Relaxed structures from a DFT study of these cases:
- the reaction Ag* + Cl* + HI(g) → AgI* + HCl(g) at a top Ag atom (originally bonded to 4 Cl) on AgCl(100)
- the reaction AgI* → Ag vacancy + AgI(g) at a top Ag atom (originally bonded to 4 Cl) on AgCl(100)
- the reaction Ag* + Cl* → Ag vacancy + AgCl(g) at a top Ag atom (originally bonded to 4 Cl) on AgCl(100)
- the reaction Ag* + Cl* + HI(g) → Ag vacancy + AgI(g) + HCl(g) at a top Ag atom (originally bonded to 4 Cl) on AgCl(100)
- the etch reaction AgCl(s) + HI(g) → AgI(g) + HCl(g) of bulk AgCl (Fm-3m)
- a top Ag atom (originally bonded to 4 Cl) carrying 1 I (the surface has 1 Cl fewer) on AgCl(100)

They can include metastable forms and reference structures, such as a clean host or a free molecule. Learned potentials proposed many of the starting structures, and made any amorphous part.

A slab (Ag48Cl47I), relaxed in r2SCAN+rVV10 with the first 24 atoms held:
96
Lattice="14.0213 0 0 5.3928 12.9428 0 0 0 27.5" pbc="T T F"
Cl 13.381 0.359 6.003
Cl 8.549 1.81 6.003
Cl 2.591 2.523 6
Cl 11.781 3.973 6.004
Cl 5.829 4.673 6.002
Cl 15.015 6.129 6.002
Cl 9.067 6.83 6.003
Cl 4.235 8.28 6.004
Cl 12.298 8.995 6
Cl 7.466 10.445 6.003
Cl 15.536 11.145 6.001
Cl 10.701 12.6 6.002
Ag 2.151 0.053 6.426
Ag 11.001 1.276 6.421
Ag 5.385 2.205 6.422
Ag 14.23 3.431 6.425
Ag 8.618 4.361 6.425
Ag 3.445 5.585 6.424
Ag 11.858 6.525 6.427
Ag 6.687 7.746 6.421
Ag 15.091 8.678 6.423
Ag 9.914 9.901 6.424
Ag 18.325 10.831 6.424
Ag 13.153 12.059 6.423
Ag 12.993 8.617 8.648
Ag 0.036 0 8.658
Ag 8.63 1.056 8.658
Ag 3.263 2.149 8.65
Ag 11.861 3.206 8.662
Ag 6.509 4.335 8.678
Ag 15.1 5.369 8.657
Ag 9.73 6.47 8.682
Ag 4.344 7.518 8.662
Ag 7.56 9.674 8.656
Ag 16.207 10.777 8.669
Ag 10.788 11.843 8.657
Cl 11.298 0.51 9.007
Cl 5.979 1.656 9.001
Cl 14.537 2.675 9.006
Cl 9.211 3.801 9.011
Cl 3.759 4.823 9.011
Cl 12.436 5.948 9.006
Cl 6.999 6.997 9.043
Cl 15.708 8.099 8.999
Cl 10.234 9.132 9.012
Cl 4.902 10.266 9.007
Cl 13.453 11.294 8.997
Cl 8.137 12.412 9.004
Cl 12.985 8.658 11.443
Cl 0.021 0.046 11.456
Cl 8.583 1.06 11.458
Cl 3.258 2.186 11.453
Cl 11.839 3.242 11.471
Cl 6.52 4.367 11.501
Cl 15.068 5.401 11.456
Cl 9.72 6.503 11.518
Cl 4.301 7.541 11.475
Cl 7.535 9.711 11.465
Cl 16.19 10.81 11.47
Cl 10.753 11.872 11.459
Ag 11.3 0.553 11.81
Ag 5.929 1.657 11.804
Ag 14.54 2.723 11.83
Ag 9.182 3.786 11.824
Ag 3.76 4.867 11.81
Ag 12.41 5.977 11.816
Ag 15.659 8.13 11.828
Ag 10.248 9.185 11.819
Ag 4.862 10.293 11.797
Ag 13.448 11.335 11.818
Ag 8.083 12.448 11.824
Ag 6.997 7.046 11.986
Ag 9.185 0.414 14.027
Ag 3.636 1.463 14.036
Ag 15.595 4.694 14.008
Ag 4.763 6.92 14.042
Ag 13.407 7.919 14.019
Ag 8.106 9.107 14.008
Ag 11.295 11.25 14.038
Ag 5.786 12.219 14.03
Ag 12.398 2.619 14.057
Ag 6.808 3.503 14.051
Ag 10.163 5.683 14.055
Ag 16.496 10.084 14.095
Cl 4.338 4.366 14.449
Cl 10.986 8.764 14.444
Cl 4.906 9.563 14.443
Cl 11.978 0.147 14.459
Cl 6.076 0.854 14.487
Cl 1.18 2.201 14.475
Cl 9.315 2.96 14.457
Cl 12.616 5.167 14.479
Cl 15.832 7.272 14.474
Cl 14.113 10.898 14.497
Cl 8.253 11.654 14.467
I 7.615 6.556 14.925

A slab (Ag48Cl47I), relaxed in r2SCAN+rVV10 with the first 24 atoms held:
96
Lattice="14.0213 0 0 5.3928 12.9428 0 0 0 27.5" pbc="T T F"
Cl 13.381 0.359 6.003
Cl 8.549 1.81 6.003
Cl 2.591 2.523 6
Cl 11.781 3.973 6.004
Cl 5.829 4.673 6.002
Cl 15.015 6.129 6.002
Cl 9.067 6.83 6.003
Cl 4.235 8.28 6.004
Cl 12.298 8.995 6
Cl 7.466 10.445 6.003
Cl 15.536 11.145 6.001
Cl 10.701 12.6 6.002
Ag 2.151 0.053 6.426
Ag 11.001 1.276 6.421
Ag 5.385 2.205 6.422
Ag 14.23 3.431 6.425
Ag 8.618 4.361 6.425
Ag 3.445 5.585 6.424
Ag 11.858 6.525 6.427
Ag 6.687 7.746 6.421
Ag 15.091 8.678 6.423
Ag 9.914 9.901 6.424
Ag 18.325 10.831 6.424
Ag 13.153 12.059 6.423
Ag 10.783 11.822 8.647
Ag 8.628 1.064 8.682
Ag 3.257 2.152 8.66
Ag 11.829 3.21 8.675
Ag 6.502 4.3 8.655
Ag 15.097 5.367 8.653
Ag 9.728 6.438 8.658
Ag 4.31 7.52 8.662
Ag 12.969 8.622 8.654
Ag 7.551 9.682 8.663
Ag 16.208 10.78 8.665
Ag 5.423 12.941 8.657
Cl 11.291 0.511 9.009
Cl 5.974 1.623 9.01
Cl 14.515 2.673 9.002
Cl 9.186 3.788 9.046
Cl 3.751 4.815 9.006
Cl 12.438 5.937 9.009
Cl 6.979 6.98 9.006
Cl 15.677 8.107 9.004
Cl 10.217 9.115 9.001
Cl 4.893 10.265 9.008
Cl 13.458 11.305 9.004
Cl 8.134 12.422 9
Cl 10.743 11.84 11.445
Cl 0.031 0.045 11.457
Cl 8.603 1.077 11.514
Cl 3.25 2.184 11.467
Cl 11.805 3.224 11.494
Cl 6.479 4.334 11.467
Cl 15.066 5.392 11.452
Cl 9.719 6.49 11.471
Cl 4.273 7.548 11.46
Cl 12.953 8.66 11.451
Cl 7.523 9.711 11.463
Cl 16.192 10.819 11.475
Ag 11.315 0.546 11.826
Ag 5.931 1.628 11.814
Ag 14.54 2.723 11.806
Ag 3.735 4.873 11.82
Ag 12.397 5.961 11.815
Ag 6.971 7.024 11.804
Ag 15.629 8.127 11.819
Ag 10.208 9.172 11.832
Ag 4.857 10.281 11.811
Ag 13.442 11.334 11.81
Ag 8.088 12.433 11.821
Ag 9.15 3.804 11.986
Ag 3.605 1.443 14.045
Ag 12.472 2.592 14.042
Ag 6.8 3.565 14.012
Ag 15.593 4.764 14.035
Ag 10.133 5.813 14.033
Ag 4.841 6.913 14.036
Ag 13.381 7.895 14.015
Ag 11.265 11.167 14.018
Ag 5.811 12.185 14.018
Ag 9.199 0.356 14.062
Ag 8.064 9.13 14.079
Ag 16.552 10.05 14.055
Cl 6.019 0.786 14.445
Cl 12.03 0.075 14.459
Cl 1.192 2.272 14.487
Cl 4.394 4.429 14.47
Cl 12.641 5.202 14.45
Cl 7.636 6.683 14.452
Cl 15.834 7.323 14.469
Cl 10.926 8.675 14.47
Cl 4.979 9.492 14.46
Cl 14.106 10.839 14.469
Cl 8.249 11.643 14.5
I 9.348 3.039 14.922
